First-principles data

Within DFT-PBEsol, lanthanum aluminum germanide (space group I41md) (remark: doubtful) is found to have a density of states within about 0.2 eV of the Fermi level of 0.222 states/eV per atom.

Within r2SCAN+D3(BJ), AlB5N3P3 (space group P3m1) is found to have a formation energy of -0.34 eV/atom.

Within DFT-PBE, LiBiF4 (space group R-3m) (remark: doubtful) is found to have a hole mass (harmonic mean over directions) of 4.827 m_e.

Within PET-OMat-S (machine-learned potential), Ag3AuCu2Sn2 (space group Amm2) is found to have a formation energy of 0.01 eV/atom.